Computed values

- K4Na4O2I3Cl [Amm2]: MACE-MPA-0 (machine-learned potential) (remark: doubtful: the cell and its end members may not have kept one structure) enthalpy of mixing ΔH_mix from the I4/mmm end members K2Na2OI2 and K2Na2OCl2 6.655 meV atom⁻¹